compound  symmetry  theory  remark  result
Mn<sub>4</sub>Ir<sub>2</sub>GaSi  #115  r2SCAN meta-GGA  -  net spin moment (with spin-orbit coupling) 0.94 μB per formula unit
Y<sub>4</sub>Ga<sub>2</sub>N  #139  r2SCAN meta-GGA  metallic, and in good metals electrons carry most of the heat  electronic thermal conductivity by Wiedemann Franz at 300 K 9.2 W/(m K); bulk over shear modulus 1.84; longitudinal sound speed 5.08 km/s; transverse sound speed 2.85 km/s; mean sound speed 3.17 km/s; Debye temperature 331 K; minimum lattice thermal conductivity 0.74 W/(m K)
SnGe<sub>3</sub>Se<sub>4</sub>  #31  r2SCAN+rVV10 shifted to the HSE06 gap  -  refractive index at 589 nm (along a) 3.01; refractive index at 589 nm (along b) 2.95; refractive index at 589 nm (along c) 4.28
TiRuAs  #189  r2SCAN meta-GGA  -  states at the Fermi level per eV per atom of its element (Ti 3d) 1.61; states at the Fermi level per eV per atom of its element (Ru 4d) 0.91; states at the Fermi level per eV per atom of its element (As 4s) 0.023; states at the Fermi level per eV per atom of its element (As 4p) 0.18
Pd6In5Ga  Cmmm  r2SCAN meta-GGA  -  states at the Fermi level 0.28 per eV per atom
Pr(HPO<sub>3</sub>)(H<sub>2</sub>PO<sub>2</sub>)·2H<sub>2</sub>O  #19  r2SCAN+rVV10 shifted to the HSE06 gap  -  refractive index at long wavelengths 1.60; electronic permittivity 2.55; refractive index at 589 nm 1.61; birefringence at long wavelengths 0.024; birefringence at 589 nm 0.025; Abbe number 63
Cu3Sn4  C2/m  r2SCAN meta-GGA  -  resistivity times mean free path along worst axis 12.7 ×10⁻¹⁶ Ω m²
NbCoNi<sub>4</sub>  #216  r2SCAN meta-GGA  -  unscreened plasma energy of free electrons 2.36 eV; lowest plasmon 9.62 eV; plasmonic quality −ε1/ε2 at 633 nm 0.29; sunlight absorbed by an opaque piece 34 %; daylight through a 10 nm film 18 %; mean interband ε2 from 800 to 2500 nm 75
Ag<sub>5</sub>Au<sub>3</sub>  #119  r2SCAN meta-GGA  -  interband ε2 (0.5 eV) 75; interband ε2 (0.75 eV) 31; interband ε2 (1 eV) 11; interband ε2 (1.25 eV) 5.0; interband ε2 (1.5 eV) 2.8; interband ε2 (2 eV) 1.2
Na<sub>2</sub>PbCdTe<sub>4</sub>  #82  r2SCAN+rVV10  -  mean Bader charge (Na) 0.84 e; mean Bader charge (Pb) 0.66 e; mean Bader charge (Cd) 0.59 e; mean Bader charge (Te) -0.73 e
KLa5Te8  I-4  r2SCAN+rVV10  -  field gradient Vzz (K) 0.78 ×10²¹ V/m²; field gradient's asymmetry (K) 0.00; quadrupole coupling size (K) 1.13 MHz; highest NQR line (K) 0.566 MHz
Ba<sub>3</sub>Pd<sub>4</sub>Zn<sub>4</sub>  #217  r2SCAN meta-GGA  -  quadrupole coupling size (Pd) 106 MHz; highest NQR line (Pd) 31.9 MHz; field gradient Vzz (Zn) -8.93 ×10²¹ V/m²; field gradient's asymmetry (Zn) 0.00; quadrupole coupling size (Zn) 26.3 MHz; highest NQR line (Zn) 7.90 MHz
Rb3Ag2Cl5  Immm  r2SCAN+rVV10  -  distance to the next valence band 0.01 eV
Zr<sub>4</sub>Ru<sub>5</sub>Sn  #123  r2SCAN meta-GGA  -  plasma frequency 3.19 eV; rms Fermi velocity 6.38 ×10⁵ m/s; resistivity times mean free path 33.2 ×10⁻¹⁶ Ω m²; lowest plasma frequency 1.07 eV; highest plasma frequency 3.83 eV; resistivity times mean free path along best axis 22.9 ×10⁻¹⁶ Ω m²
Ag<sub>2</sub>HfF<sub>7</sub>  #15  r2SCAN meta-GGA  -  sizes of spin moments (with spin-orbit coupling, Ag) 0.31 μB; net spin moment (with spin-orbit coupling) 0.98 μB per formula unit
CeNp<sub>2</sub>Zr<sub>3</sub>N<sub>6</sub>  #12  r2SCAN meta-GGA  -  nearest neighbours (Zr–N) 2.29 Å; nearest neighbours (Np–N) 2.47 Å; nearest neighbours (Ce–N) 2.49 Å
Li<sub>4</sub>Ni<sub>3</sub>Co<sub>3</sub>Sn<sub>2</sub>O<sub>16</sub>  #8  r2SCAN+U  -  net spin moment (with spin-orbit coupling) 3.00 μB per formula unit
LaYPdAg  Amm2  r2SCAN meta-GGA  -  colour CIELAB (L*) 75; colour CIELAB (a*) 0.00; colour CIELAB (b*) 5; colour CIELAB (C*) 5
Fe<sub>10</sub>O<sub>11</sub>F<sub>9</sub>  #1  r2SCAN+U  -  nearest neighbours (Fe–O) 1.85 Å; nearest neighbours (Fe–F) 2.02 Å
AuNb2S4  P3m1  r2SCAN+rVV10  -  states at the Fermi level per eV per atom of its element (Au 5d) 0.045; states at the Fermi level per eV per atom of its element (Nb 4d) 0.98; states at the Fermi level per eV per atom of its element (S 3p) 0.13
Ge3AsP2  C2/m  r2SCAN+rVV10  -  hydrostatic bulk modulus 21.2 GPa
Rb<sub>2</sub>PbUSe<sub>4</sub>  #10  r2SCAN+rVV10 shifted to the HSE06 gap  -  calculated onset above band gap 0.38 eV; onset of direct absorption at 10 per μm 2.87 eV; direct absorption at 589 nm 0.00 per μm; efficiency of an ideal solar cell 0.5 μm thick by direct absorption 10.6 %
Zr<sub>3</sub>Rh<sub>4</sub>Ge<sub>2</sub>Si<sub>2</sub>  #71  r2SCAN meta-GGA  -  absorption of a small sphere in water (400 to 700 nm) 13 μm²/μm³; absorption of a small sphere in water (700 to 1350 nm) 4.5 μm²/μm³
Ti<sub>4</sub>AgC<sub>3</sub>  #194  r2SCAN meta-GGA  -  nearest neighbours (Ti–C) 2.06 Å; nearest neighbours (Ti–Ag) 2.96 Å
antifluorite K<sub>2</sub>PdCl<sub>6</sub>  -  r2SCAN meta-GGA  -  electron effective mass 0.72 m_e
Zr<sub>6</sub>VGa<sub>2</sub>  #189  r2SCAN meta-GGA  -  field gradient Vzz (V) -1.27 ×10²¹ V/m²; field gradient's asymmetry (V) 0.00; quadrupole coupling size (V) 1.60 MHz; highest NQR line (V) 0.343 MHz; field gradient Vzz (Ga) 2.06 ×10²¹ V/m²; field gradient's asymmetry (Ga) 0.00
LaSc2MgAu4  R-3m  r2SCAN meta-GGA  -  reflectance (450 nm) 45 %; reflectance (550 nm) 54 %; reflectance (633 nm) 68 %; reflectance (650 nm) 70 %
Bi2Se2IBr  P3m1  r2SCAN+rVV10  -  energy above hull 10 meV/atom; cohesive energy 2.79 eV/atom; density 6.54 g/cm³; formation energy with spin-orbit coupling -0.459 eV/atom
Y2Pt3ZnGa4  P-4m2  r2SCAN meta-GGA  -  formation energy -0.9 eV/atom
PdAu<sub>2</sub>Sn<sub>4</sub>  #166  r2SCAN meta-GGA  -  states at the Fermi level 0.43 per eV per atom
Ru<sub>2</sub>HfAl  #225  r2SCAN meta-GGA  -  permittivity at 633 nm (ε1) 14; permittivity at 633 nm (ε2) 16
Fr<sub>2</sub>LiCmI<sub>6</sub>  #225  r2SCAN+rVV10  -  distance to the next valence band of its spin 0.00 eV